DFT results

Calculations on rearranged OH-terminated amorphous SiO₂ after adsorption of 1.4 HCl/nm² (periodic surface cell, 1.45 nm² in area) with HSE06//r²SCAN+rVV10 (remark: a rebuilt layer, which a real surface needn't reach; one patch of a glass that a learned potential made) yield a vacuum-referenced VBM of the slab's upper half of -9.38 eV and a LUMO energy of the top half of the slab with respect to the vacuum level of -2.01 eV.
With HSE06//r²SCAN+rVV10, we obtain for initially bare InP(110), after adsorbing 4.1 HF per nm² (1.47 nm² cell) (remark: a rebuilt layer, which a real surface needn't reach; r2SCAN+rVV10 missed its lab check on level shifts) a vacuum-referenced VBM of the slab's upper half of -6.27 eV and a LUMO energy of the top half of the slab with respect to the vacuum level of -4.00 eV.
With HSE06//r²SCAN+rVV10, we obtain for Cl-substituted hydroxylated hexagonal La₂O₃(0001) (rearranged OH termination, 10.0 OH replaced per nm²) (periodic surface cell, 1.20 nm² in area) (remark: a rebuilt layer, which a real surface needn't reach) a vacuum-referenced VBM of the slab's upper half of -7.73 eV and a LUMO energy of the top half of the slab with respect to the vacuum level of -2.24 eV.
With HSE06//r²SCAN+rVV10, we obtain for Br-substituted GaN(0001) (5.7 OH replaced per nm², top Ga initially 75% OH-capped and 25% H₂O-capped) (periodic surface cell, 1.05 nm² in area) (remark: a rebuilt layer, which a real surface needn't reach; the polar slab has an unscreened field; the starting surface has a lower form) a vacuum-referenced VBM of the slab's upper half of -7.38 eV and a LUMO energy of the top half of the slab with respect to the vacuum level of -3.62 eV.